{"formula": "Fe3Pd4", "sg": "No. 146", "xc": "r2SCAN", "atomic volume [Å3/atom]": 14.0}
{"formula": "Y2Pd5PtSi", "sg": "No. 8", "xc": "PBEsol", "atomic volume [Å3/atom]": 17.1}